When Mg3ZnTe4 [I-42m] is calculated with DFT-r2SCAN, the density is 4.15 g/cc, the formation energy with respect to competing phases is 12 meV/atom and the atomisation energy per atom is 2.89 eV per atom.

We ran DFT-r2SCAN on AlGa7O12 [P-1] and found that its density is 5.68 g/cc, its formation energy with respect to competing phases is 2 meV/atom and its atomisation energy per atom is 5.12 eV per atom.

When MoAsTe2 [P-3m1] is calculated with optB86b-vdW, the density is 6.99 g/cc and the formation energy with respect to competing phases is 13 meV/atom.

We ran DFT-r2SCAN on PaCaSb2 [P4/mmm] and found that its density is 6.88 g/cc, its formation energy with respect to competing phases is 33 meV/atom, its atomisation energy per atom is 4.31 eV per atom and its N(EF) is 0.18 per eV per atom.

When TaNbC [P3m1] is calculated with DFT-r2SCAN, the density is 11.33 g/cc, the formation energy with respect to competing phases is 3 meV/atom, the atomisation energy per atom is 7.98 eV per atom and the N(EF) is 0.23 per eV per atom.

In the lab, LaTe2 (Fe2As structure, P4/nmm) shows a density of 6.82 g/cm³. We ran DFT-r2SCAN on LaTe2 [C2/m] and found that its density is 5.98 g/cc, its formation energy with respect to competing phases is 54 meV/atom and its atomisation energy per atom is 4.39 eV per atom.

When Ru2Ni8PrLa [Pmmm] is calculated with DFT-r2SCAN, the density is 8.86 g/cc, the formation energy with respect to competing phases is 47 meV/atom and the N(EF) is 0.73 per eV per atom.

We ran DFT-r2SCAN on Ta2CAs2 [P-3m1] and found that its density is 9.97 g/cc, its formation energy with respect to competing phases is 192 meV/atom, its atomisation energy per atom is 6.23 eV per atom and its N(EF) is 0.49 per eV per atom.

When Zr6C3Bi2H4 [R-3m] is calculated with DFT-r2SCAN, the density is 7.48 g/cc, the formation energy with respect to competing phases is 0 meV/atom, the atomisation energy per atom is 5.55 eV per atom and the N(EF) is 0.22 per eV per atom.

We ran r2SCAN+U on VIrO4 [P21] and found that its density is 8.30 g/cc and its N(EF) is 0.15 per eV per atom.

We ran DFT-PBEsol on TiTl2F6 [P-3m1] and found that its density is 6.57 g/cc and its formation energy with respect to competing phases is -21 meV/atom.

We ran DFT-r2SCAN on V2Li4O7 [P212121] and found that its density is 2.52 g/cc, its formation energy with respect to competing phases is 53 meV/atom and its atomisation energy per atom is 5.23 eV per atom.

When Sc2HfSe5 [C2/m] is calculated with r2SCAN+rVV10, the density is 5.55 g/cc, the formation energy with respect to competing phases is 34 meV/atom and the atomisation energy per atom is 5.36 eV per atom.

When Ir9La4B2 [P-3m1] is calculated with r2SCAN+rVV10, the density is 15.10 g/cc, the formation energy with respect to competing phases is 25 meV/atom, the atomisation energy per atom is 7.26 eV per atom and the N(EF) is 0.70 per eV per atom.

As measured, Nb2O5 (phase not stated) has a density of 4.55 g/cm³ and a cohesive energy of 6.85 eV per atom (atomization enthalpy at 298 K, from measured heats, thermochemical cycle). We ran DFT-r2SCAN on niobium pentoxide [C2/m] and found that its density is 4.61 g/cc, its formation energy with respect to competing phases is 35 meV/atom and its atomisation energy per atom is 6.72 eV per atom.

We ran DFT-r2SCAN on GaScO3 [Pnma] and found that its density is 5.40 g/cc and its atomisation energy per atom is 5.99 eV per atom.